Calculated properties

Crystal	Case	Functional	Lattice constant a [Å]	Mean distance from the doped site to its 3 nearest neighbours [Å]	Change in volume per atom [%]
sodalite-type Mg₄P₆N₁₂S	Ca(Mg) defect, substituted fraction x = 1/8	DFT-r2SCAN	8.330	2.287	1.624